Relaxed structures from a DFT study of Ta on Si's site at the Si core of the Frank partial of vacancy type in SiC (P63mc)

They can include metastable forms and reference structures, such as a clean host or a free molecule. Learned potentials proposed many of the starting structures, and made any amorphous part.

The defect in the dipole's cell (C360Si359Ta, charge -1), relaxed in r2SCAN:
720
Lattice="15.9459 -19.0004 0.0069 16.0182 19.0004 0.1043 0 0 12.3107" pbc="T T T"
C 14.196 -6.484 0.045
Si 24.799 -8.039 0.066
C 19.48 -6.547 0.062
Si 15.982 -5.926 0.059
Si 21.235 -5.864 0.067
C 16.028 -4.058 0.088
C 21.247 -4.003 0.08
C 10.708 -3.706 0.061
Si 17.793 -3.435 0.089
Si 12.548 -3.334 0.091
Si 22.984 -3.317 0.074
C 17.865 -1.564 0.113
C 23.133 -1.43 0.076
Si 16.129 -0.933 0.13
Si 21.337 -0.903 0.105
C 28.128 -0.351 0.11
C 21.231 0.918 0.149
Si 19.517 1.546 0.136
C 8.986 2.865 0.114
C 14.288 3.41 0.143
C 19.485 3.421 0.116
Si 10.732 3.746 0.143
Si 21.25 3.976 0.107
Si 16.03 4.055 0.127
C 10.688 5.605 0.109
Si 7.119 5.747 0.064
C 21.276 5.845 0.093
C 16.009 5.929 0.107
Si 12.458 6.374 0.109
Si 17.772 6.567 0.098
C 7.128 7.654 0.063
C 12.468 8.252 0.091
C 17.769 8.461 0.084
Si 10.661 8.681 0.084
Si 15.994 9.074 0.085
C 10.664 10.562 0.069
C 12.687 -1.509 0.167
Si 10.978 -0.869 0.221
C 16.11 0.931 0.151
Si 14.381 1.55 0.18
C 11.038 0.919 0.278
Si 9.219 1.024 0.389
Si 6.356 0.23 1.224
C 7.998 -3.318 1.407
Si 4.459 -2.307 1.425
C 4.495 -0.358 1.353
C 16.788 -16.753 1.485
C 18.621 -14.2 1.525
C 13.238 -14.032 1.516
Si 15.035 -13.484 1.523
Si 20.409 -13.517 1.549
C 15.046 -11.566 1.546
C 9.731 -11.088 1.529
Si 13.289 -10.816 1.542
C 7.946 -8.385 1.506
Si 11.515 -8.143 1.541
C 6.166 -5.675 1.48
Si 7.971 -5.225 1.464
C 2.632 -2.904 1.457
Si 0.801 0.323 1.45
C 6.349 2.285 1.48
Si 2.668 2.878 1.478
C 20.403 -11.588 1.574
Si 18.61 -10.994 1.562
C 18.599 -9.096 1.578
C 13.268 -8.924 1.556
C 23.925 -8.748 1.602
Si 16.831 -8.453 1.575
Si 22.119 -8.304 1.594
C 16.844 -6.566 1.596
C 22.118 -6.439 1.604
C 11.52 -6.261 1.555
Si 18.61 -5.934 1.603
Si 13.339 -5.829 1.586
Si 23.866 -5.709 1.606
C 18.643 -4.064 1.624
C 13.396 -3.98 1.626
C 23.843 -3.893 1.608
Si 15.181 -3.415 1.632
Si 20.394 -3.401 1.624
Si 9.817 -3.01 1.603
Si 25.488 -2.963 1.606
C 29.125 -2.958 1.605
C 20.48 -1.545 1.644
Si 24.216 -1.081 1.599
C 30.916 -0.31 1.583
C 25.293 0.456 1.559
Si 27.184 0.527 1.609
C 27.373 2.529 1.598
Si 29.189 3.03 1.604
Si 8.037 3.308 1.628
C 22.094 3.353 1.644
Si 23.878 3.794 1.613
C 8.029 5.218 1.615
C 23.935 5.649 1.615
C 18.64 5.93 1.639
Si 25.752 6.015 1.627
Si 9.777 6.098 1.64
Si 15.126 6.534 1.643
Si 20.418 6.5 1.63
C 9.798 7.981 1.625
Si 7.983 8.375 1.605
C 15.123 8.421 1.627
C 20.418 8.387 1.619
Si 23.993 8.723 1.618
Si 13.33 8.939 1.627
Si 18.658 9.072 1.62
C 13.32 10.838 1.612
C 18.644 10.973 1.607
Si 11.511 11.299 1.607
Si 22.203 11.413 1.604
Si 16.861 11.628 1.607
C 11.498 13.213 1.6
C 16.845 13.551 1.594
Si 13.224 14.074 1.602
Si 18.641 14.17 1.584
Si 14.981 16.746 1.582
C 15.272 -1.552 1.67
Si 13.547 -0.914 1.702
Si 18.725 -0.933 1.654
C 13.559 0.927 1.731
C 18.671 0.928 1.676
Si 22.185 1.486 1.691
Si 16.946 1.561 1.685
C 11.675 3.322 1.693
C 16.889 3.439 1.666
Si 13.408 3.989 1.679
Si 18.641 4.051 1.655
C 13.37 5.841 1.651
C 9.947 -1.178 1.79
Si 11.823 1.507 1.791
C 8.761 -0.069 2.038
C 7.282 -0.562 2.608
Si 7.181 -2.511 2.901
Si 3.57 0.305 2.928
C 14.048 -16.69 3.032
Si 15.876 -16.097 3.031
Si 8.848 -7.849 3.045
C 8.833 -5.948 3.021
Si 5.314 -4.95 3.012
C 5.347 -3.004 2.973
C 1.727 -0.326 2.975
C 3.589 2.237 3.007
Si 5.406 2.908 3.029
C 15.918 -14.171 3.057
Si 17.715 -13.555 3.068
Si 12.383 -13.293 3.06
C 17.72 -11.636 3.095
C 12.388 -11.378 3.076
Si 15.945 -10.966 3.09
Si 21.266 -10.884 3.121
Si 10.638 -10.564 3.069
C 15.937 -9.071 3.107
C 21.253 -8.997 3.127
C 10.603 -8.672 3.075
Si 14.18 -8.362 3.101
Si 19.474 -8.433 3.123
Si 24.799 -8.039 3.144
C 14.196 -6.485 3.123
C 19.481 -6.547 3.14
C 24.802 -6.17 3.144
Si 15.982 -5.926 3.137
Si 21.236 -5.863 3.144
Si 10.661 -5.57 3.094
Si 26.521 -5.261 3.145
C 10.708 -3.706 3.138
Si 22.989 -3.311 3.148
C 26.493 -3.332 3.143
Si 28.163 -2.338 3.135
C 23.15 -1.423 3.145
C 28.088 -0.269 3.127
Si 29.97 0.355 3.122
Si 24.462 1.261 3.08
C 24.708 3.1 3.141
Si 26.54 3.326 3.148
C 5.385 4.871 3.08
Si 7.119 5.747 3.142
C 7.128 7.654 3.141
C 10.664 10.562 3.146
C 21.305 10.845 3.145
C 15.977 10.977 3.149
Si 14.177 11.546 3.149
Si 19.541 11.582 3.143
C 14.153 13.484 3.14
C 19.531 13.504 3.126
Si 15.933 14.182 3.132
C 15.911 16.112 3.119
Si 17.733 16.748 3.1
C 16.028 -4.058 3.166
C 21.251 -4.001 3.158
Si 17.793 -3.435 3.167
Si 12.548 -3.334 3.169
C 17.865 -1.565 3.191
C 12.687 -1.509 3.244
Si 16.129 -0.933 3.208
Si 21.349 -0.902 3.181
C 16.111 0.931 3.228
C 21.246 0.919 3.225
Si 19.526 1.545 3.213
C 8.986 2.865 3.192
C 14.288 3.41 3.221
C 19.487 3.42 3.193
Si 10.731 3.746 3.221
Si 21.252 3.972 3.183
Si 16.03 4.055 3.204
C 26.606 5.255 3.158
C 10.688 5.605 3.186
C 21.276 5.843 3.169
C 16.009 5.929 3.184
Si 23.075 6.324 3.156
Si 12.458 6.374 3.186
Si 17.772 6.567 3.176
C 23.077 8.204 3.155
C 12.468 8.252 3.169
C 17.769 8.461 3.161
Si 10.661 8.682 3.162
Si 21.322 8.951 3.155
Si 15.994 9.074 3.163
Si 10.978 -0.869 3.299
Si 14.381 1.55 3.257
C 11.037 0.919 3.356
Si 9.219 1.024 3.466
Si 6.356 0.23 4.301
C 4.496 -0.358 4.431
Si 7.971 -5.225 4.542
C 7.998 -3.318 4.484
C 2.633 -2.904 4.534
Si 4.46 -2.307 4.503
Si 0.795 0.323 4.525
C 16.787 -16.753 4.563
C 18.621 -14.2 4.602
C 13.238 -14.033 4.594
Si 15.034 -13.486 4.601
Si 20.408 -13.517 4.626
C 15.045 -11.567 4.624
C 9.733 -11.094 4.604
Si 18.61 -10.995 4.64
Si 13.288 -10.818 4.619
C 13.268 -8.926 4.633
C 7.946 -8.386 4.583
Si 11.515 -8.143 4.619
C 11.52 -6.261 4.633
C 6.166 -5.675 4.558
C 25.293 0.461 4.625
C 6.349 2.285 4.558
Si 2.666 2.878 4.555
C 20.403 -11.588 4.651
C 18.599 -9.096 4.656
C 23.926 -8.748 4.68
Si 16.831 -8.454 4.652
Si 22.119 -8.304 4.671
C 16.844 -6.566 4.673
C 22.118 -6.438 4.682
Si 18.61 -5.934 4.681
Si 13.34 -5.828 4.663
Si 23.866 -5.708 4.682
C 18.644 -4.064 4.701
C 13.396 -3.98 4.703
C 23.844 -3.892 4.685
Si 15.181 -3.415 4.709
Si 20.396 -3.4 4.7
Si 9.817 -3.01 4.681
Si 25.489 -2.961 4.683
C 29.116 -2.938 4.673
C 15.271 -1.552 4.747
C 20.484 -1.545 4.718
Si 24.22 -1.078 4.673
Si 18.728 -0.933 4.729
C 30.905 -0.308 4.654
Si 27.189 0.531 4.655
C 27.374 2.526 4.679
Si 29.189 3.028 4.68
Si 8.037 3.308 4.706
C 16.889 3.439 4.744
C 22.094 3.353 4.723
Si 23.879 3.789 4.686
Si 18.641 4.05 4.731
C 8.029 5.218 4.692
C 23.935 5.646 4.69
C 13.37 5.841 4.728
C 18.64 5.929 4.716
Si 25.754 6.004 4.698
Si 9.777 6.098 4.718
Si 15.126 6.534 4.721
Si 20.418 6.499 4.707
C 9.798 7.981 4.703
Si 7.983 8.375 4.682
C 15.123 8.421 4.705
C 20.418 8.387 4.696
Si 23.994 8.721 4.695
Si 13.33 8.939 4.704
Si 18.658 9.072 4.697
C 13.32 10.837 4.689
C 18.644 10.973 4.684
Si 11.511 11.3 4.684
Si 22.203 11.413 4.682
Si 16.861 11.628 4.684
C 11.497 13.215 4.677
C 16.846 13.551 4.671
Si 13.22 14.083 4.674
Si 18.642 14.17 4.662
Si 14.977 16.752 4.656
Si 13.546 -0.914 4.78
C 13.558 0.927 4.808
C 18.674 0.928 4.751
Si 22.184 1.488 4.78
Si 16.948 1.561 4.761
C 11.675 3.322 4.771
Si 13.407 3.989 4.756
C 9.947 -1.178 4.868
Si 11.823 1.507 4.868
C 8.761 -0.069 5.116
C 7.282 -0.562 5.686
Si 7.181 -2.511 5.979
C 1.728 -0.326 6.049
Si 3.57 0.305 6.004
C 14.047 -16.691 6.11
Si 15.876 -16.097 6.108
C 15.917 -14.171 6.135
Si 17.715 -13.555 6.145
Si 12.383 -13.293 6.136
Si 10.638 -10.564 6.144
Si 8.848 -7.849 6.122
C 8.833 -5.948 6.099
Si 5.314 -4.95 6.09
C 5.347 -3.004 6.051
Si 24.452 1.263 6.134
C 3.589 2.237 6.084
Si 5.406 2.908 6.106
C 17.72 -11.636 6.172
C 12.387 -11.378 6.155
Si 15.945 -10.967 6.167
Si 21.266 -10.884 6.198
C 15.937 -9.071 6.185
C 21.253 -8.997 6.205
C 10.602 -8.672 6.151
Si 14.179 -8.362 6.178
Si 19.474 -8.433 6.2
Si 24.799 -8.039 6.221
C 14.196 -6.485 6.2
C 19.481 -6.547 6.217
C 24.801 -6.171 6.221
Si 15.982 -5.926 6.214
Si 21.236 -5.863 6.222
Si 10.661 -5.57 6.171
Si 26.52 -5.261 6.222
C 16.028 -4.058 6.243
C 21.251 -4.001 6.235
C 10.708 -3.706 6.216
Si 17.793 -3.435 6.243
Si 12.548 -3.334 6.246
Si 22.989 -3.311 6.223
C 26.492 -3.333 6.221
Si 28.162 -2.338 6.21
C 23.149 -1.423 6.22
C 28.082 -0.27 6.191
Si 29.969 0.355 6.194
C 24.706 3.1 6.216
Si 26.538 3.326 6.218
C 5.385 4.871 6.157
C 26.606 5.255 6.234
Si 7.119 5.747 6.219
C 21.276 5.845 6.246
Si 23.074 6.324 6.231
C 7.128 7.654 6.218
C 23.077 8.203 6.232
C 12.468 8.252 6.247
C 17.769 8.461 6.239
Si 10.661 8.681 6.239
Si 21.322 8.951 6.232
Si 15.994 9.074 6.24
C 10.664 10.562 6.223
C 21.305 10.845 6.222
C 15.977 10.977 6.226
Si 14.177 11.546 6.223
Si 19.541 11.582 6.22
C 14.153 13.484 6.211
C 19.531 13.504 6.203
Si 15.933 14.182 6.207
C 15.911 16.112 6.192
Si 17.733 16.748 6.176
C 17.865 -1.564 6.267
C 12.687 -1.509 6.322
Si 16.128 -0.933 6.285
Si 21.348 -0.903 6.258
C 16.11 0.931 6.304
C 21.239 0.919 6.305
Si 19.522 1.545 6.291
Si 14.381 1.55 6.334
C 8.986 2.865 6.269
C 14.288 3.41 6.298
C 19.485 3.42 6.27
Si 10.732 3.746 6.299
Si 21.25 3.974 6.259
Si 16.03 4.055 6.282
C 10.688 5.605 6.264
C 16.009 5.929 6.262
Si 12.458 6.374 6.264
Si 17.772 6.567 6.253
Si 10.978 -0.869 6.376
C 11.037 0.919 6.433
Si 9.219 1.024 6.544
Si 6.356 0.23 7.379
C 4.495 -0.358 7.508
C 16.788 -16.753 7.64
C 6.166 -5.675 7.635
Si 7.971 -5.225 7.62
C 7.998 -3.318 7.562
C 2.632 -2.904 7.611
Si 4.459 -2.307 7.58
Si 0.801 0.322 7.599
C 6.349 2.285 7.635
Si 2.668 2.878 7.633
C 18.621 -14.2 7.68
C 13.238 -14.033 7.673
Si 15.034 -13.485 7.678
Si 20.409 -13.517 7.704
C 15.045 -11.566 7.702
C 20.403 -11.588 7.729
C 9.731 -11.088 7.679
Si 18.61 -10.994 7.717
Si 13.289 -10.816 7.696
C 18.599 -9.096 7.733
C 13.268 -8.925 7.71
Si 16.831 -8.453 7.729
C 7.945 -8.385 7.661
Si 22.119 -8.304 7.748
Si 11.515 -8.143 7.696
C 11.52 -6.261 7.71
Si 13.339 -5.829 7.741
C 29.125 -2.959 7.739
Si 24.213 -1.082 7.748
C 30.915 -0.31 7.724
C 25.278 0.462 7.695
Si 27.175 0.529 7.703
C 16.845 13.551 7.748
Si 13.224 14.074 7.746
Si 18.641 14.17 7.739
Si 14.981 16.746 7.731
C 23.925 -8.748 7.758
C 16.844 -6.566 7.75
C 22.118 -6.439 7.759
Si 18.61 -5.934 7.758
Si 23.866 -5.709 7.759
C 18.643 -4.064 7.778
C 13.396 -3.98 7.781
C 23.843 -3.893 7.761
Si 15.181 -3.415 7.787
Si 20.394 -3.401 7.776
Si 9.817 -3.01 7.758
Si 25.488 -2.963 7.76
C 15.272 -1.552 7.824
C 20.479 -1.545 7.793
Si 18.724 -0.933 7.806
C 18.669 0.928 7.828
Si 16.945 1.561 7.838
C 27.37 2.528 7.76
Si 29.188 3.029 7.756
Si 8.037 3.308 7.783
C 11.675 3.322 7.848
C 16.889 3.439 7.821
C 22.09 3.356 7.799
Si 23.876 3.793 7.759
Si 13.408 3.989 7.834
Si 18.64 4.051 7.809
C 8.029 5.218 7.77
C 23.934 5.648 7.766
C 13.37 5.841 7.806
C 18.64 5.93 7.793
Si 25.751 6.015 7.769
Si 9.777 6.098 7.795
Si 15.126 6.534 7.799
Si 20.418 6.5 7.784
C 9.798 7.981 7.78
Si 7.983 8.375 7.76
C 15.124 8.421 7.782
C 20.418 8.387 7.773
Si 23.993 8.723 7.771
Si 13.33 8.939 7.782
Si 18.658 9.072 7.775
C 13.32 10.838 7.766
C 18.644 10.973 7.762
Si 11.511 11.298 7.761
Si 22.203 11.413 7.759
Si 16.861 11.628 7.762
C 11.498 13.213 7.754
C 9.947 -1.178 7.946
Si 13.547 -0.914 7.857
C 13.559 0.928 7.885
Si 11.823 1.507 7.946
Si 22.171 1.491 7.856
C 8.761 -0.069 8.194
C 7.282 -0.562 8.764
C 5.347 -3.004 9.129
Si 7.181 -2.511 9.057
C 1.727 -0.326 9.127
Si 3.571 0.305 9.082
C 14.046 -16.691 9.189
Si 15.88 -16.096 9.186
C 15.919 -14.169 9.213
Si 17.717 -13.554 9.222
Si 12.386 -13.284 9.212
C 17.721 -11.635 9.249
C 12.389 -11.372 9.232
Si 15.947 -10.964 9.244
Si 10.637 -10.564 9.222
C 10.602 -8.672 9.229
Si 8.847 -7.848 9.2
C 8.833 -5.948 9.176
Si 10.661 -5.57 9.249
Si 5.314 -4.95 9.167
C 28.129 -0.351 9.205
Si 24.402 1.275 9.179
C 3.59 2.237 9.162
Si 5.406 2.908 9.184
C 5.385 4.871 9.235
Si 21.266 -10.884 9.276
C 15.937 -9.07 9.262
C 21.253 -8.997 9.283
Si 14.18 -8.361 9.255
Si 19.474 -8.433 9.278
Si 24.799 -8.039 9.299
C 14.196 -6.484 9.277
C 19.48 -6.547 9.295
C 24.801 -6.17 9.299
Si 15.982 -5.926 9.292
Si 21.235 -5.864 9.299
Si 26.52 -5.265 9.299
C 16.028 -4.058 9.321
C 21.247 -4.003 9.312
C 10.708 -3.706 9.294
Si 17.793 -3.435 9.321
Si 12.548 -3.334 9.324
Si 22.983 -3.317 9.297
C 26.494 -3.336 9.297
Si 28.178 -2.377 9.272
C 17.865 -1.564 9.345
C 23.132 -1.431 9.29
Si 21.337 -0.903 9.333
Si 29.996 0.346 9.267
C 8.986 2.865 9.347
C 24.703 3.104 9.292
C 19.484 3.421 9.348
Si 26.525 3.37 9.281
Si 21.248 3.977 9.337
C 26.604 5.279 9.303
C 10.688 5.605 9.342
Si 7.119 5.747 9.297
C 21.276 5.846 9.324
C 16.009 5.929 9.34
Si 23.075 6.324 9.31
Si 12.458 6.374 9.341
Si 17.772 6.567 9.331
C 7.128 7.654 9.296
C 23.078 8.203 9.31
C 12.468 8.252 9.324
C 17.769 8.461 9.317
Si 10.661 8.681 9.317
Si 21.322 8.951 9.31
Si 15.994 9.074 9.318
C 10.664 10.562 9.301
C 21.305 10.845 9.3
C 15.977 10.977 9.304
Si 14.177 11.546 9.302
Si 19.54 11.582 9.298
C 14.152 13.485 9.29
C 19.53 13.504 9.281
Si 15.932 14.181 9.285
C 15.91 16.111 9.271
Si 17.733 16.748 9.254
C 12.687 -1.509 9.399
Si 16.128 -0.933 9.363
C 16.11 0.931 9.382
C 21.23 0.919 9.379
Si 19.515 1.547 9.368
Si 14.381 1.55 9.412
C 14.288 3.41 9.376
Si 10.732 3.746 9.376
Si 16.03 4.055 9.36
Si 10.978 -0.869 9.454
C 11.038 0.919 9.511
Si 9.22 1.024 9.622
Si 6.356 0.23 10.457
C 7.998 -3.318 10.64
C 4.495 -0.358 10.586
C 16.788 -16.753 10.718
C 13.251 -14.011 10.749
C 7.946 -8.385 10.739
C 6.166 -5.675 10.713
Si 7.971 -5.225 10.697
C 2.631 -2.904 10.689
Si 4.459 -2.307 10.658
Si 0.802 0.322 10.68
C 6.349 2.285 10.713
Si 2.668 2.879 10.71
C 18.621 -14.199 10.758
Si 15.043 -13.474 10.756
Si 20.409 -13.517 10.782
C 15.05 -11.559 10.779
C 20.403 -11.588 10.806
C 9.732 -11.089 10.759
Si 18.61 -10.994 10.795
Si 13.291 -10.814 10.774
C 18.599 -9.096 10.811
C 13.268 -8.923 10.788
C 23.925 -8.748 10.835
Si 16.831 -8.453 10.807
Si 22.119 -8.304 10.826
Si 11.515 -8.143 10.774
C 16.843 -6.566 10.828
C 22.118 -6.438 10.837
C 11.52 -6.261 10.788
Si 18.61 -5.934 10.836
Si 13.339 -5.829 10.819
Si 23.866 -5.707 10.838
C 23.841 -3.889 10.84
Si 9.817 -3.01 10.836
Si 25.492 -2.96 10.839
C 29.121 -2.95 10.828
Si 24.159 -1.109 10.831
C 30.913 -0.313 10.808
C 25.152 0.438 10.781
Ta 27.176 0.565 10.809
C 27.369 2.666 10.837
Si 29.209 3.061 10.836
Si 23.877 3.788 10.842
C 8.029 5.218 10.848
C 23.934 5.645 10.846
Si 7.983 8.375 10.837
Si 23.993 8.723 10.85
C 13.32 10.838 10.844
C 18.644 10.973 10.84
Si 11.511 11.298 10.839
Si 22.203 11.413 10.837
Si 16.861 11.628 10.84
C 11.497 13.213 10.832
C 16.844 13.551 10.826
Si 13.223 14.075 10.829
Si 18.641 14.17 10.817
Si 14.981 16.745 10.812
C 18.643 -4.064 10.856
C 13.396 -3.98 10.859
Si 15.181 -3.415 10.865
Si 20.394 -3.402 10.855
C 15.272 -1.552 10.902
C 20.479 -1.546 10.874
Si 13.547 -0.914 10.935
Si 18.724 -0.933 10.885
C 18.669 0.928 10.907
Si 22.154 1.498 10.929
Si 16.944 1.561 10.917
Si 8.037 3.308 10.861
C 11.675 3.322 10.926
C 16.889 3.439 10.899
C 22.088 3.359 10.877
Si 13.408 3.989 10.912
Si 18.64 4.051 10.887
C 13.37 5.841 10.884
C 18.64 5.93 10.871
Si 25.75 6.014 10.853
Si 9.777 6.098 10.873
Si 15.126 6.534 10.876
Si 20.418 6.5 10.863
C 9.798 7.981 10.858
C 15.124 8.421 10.86
C 20.418 8.387 10.852
Si 13.33 8.939 10.86
Si 18.658 9.072 10.853
C 9.947 -1.178 11.023
C 13.559 0.928 10.964
Si 11.823 1.507 11.024
C 8.761 -0.069 11.271
C 7.282 -0.562 11.841
Si 7.181 -2.511 12.134
Si 5.314 -4.95 12.245
C 5.347 -3.004 12.206
C 1.727 -0.326 12.207
Si 3.571 0.305 12.161
C 3.589 2.237 12.24
C 14.047 -16.691 12.264
Si 15.88 -16.096 12.264
C 15.919 -14.169 12.29
Si 17.717 -13.554 12.301
Si 12.387 -13.283 12.295
C 17.721 -11.635 12.328
C 12.39 -11.372 12.31
Si 15.947 -10.963 12.324
Si 10.637 -10.564 12.302
C 15.938 -9.07 12.341
C 10.602 -8.672 12.307
Si 14.18 -8.361 12.334
Si 8.847 -7.848 12.278
C 8.833 -5.948 12.254
Si 10.661 -5.57 12.327
Si 5.406 2.908 12.261
C 5.385 4.871 12.313
Si 17.733 16.748 12.333
Si 21.266 -10.884 12.354
C 21.253 -8.997 12.36
Si 19.474 -8.433 12.355
C 24.801 -6.17 12.376
Si 26.52 -5.265 12.378
C 26.495 -3.336 12.377
Si 28.177 -2.375 12.383
Si 29.997 0.346 12.359
Si 24.409 1.272 12.366
C 24.707 3.105 12.375
Si 26.528 3.372 12.397
C 26.605 5.28 12.4
Si 23.075 6.324 12.389
C 23.078 8.204 12.388
Si 21.322 8.951 12.389
C 21.305 10.845 12.378
C 15.977 10.977 12.382
Si 14.177 11.546 12.381
Si 19.54 11.582 12.376
C 14.152 13.485 12.371
C 19.53 13.504 12.359
Si 15.932 14.181 12.364
C 15.91 16.111 12.351
